crystal  symmetry  method  remark  ΔH<sub>mix</sub> relative to Ga<sub>2</sub>HfMoO<sub>8</sub> (Cm) and Al<sub>2</sub>HfMoO<sub>8</sub> (Cm) [meV atom⁻¹]
AlGaHfMoO8  Cm  WC  doubtful: it includes the strain energy of another functional's geometry  4.591